Task: estimate the r2SCAN meta-GGA result for Ga4AlAs2Bi3 (Imm2, orthorhombic) (lattice parameters set to Ga4AlAs2Sb3 values).
Answer: mean distance to the nearest neighbour 2.503 Å and mean distance from the Bi site to its 4 nearest neighbours 2.670 Å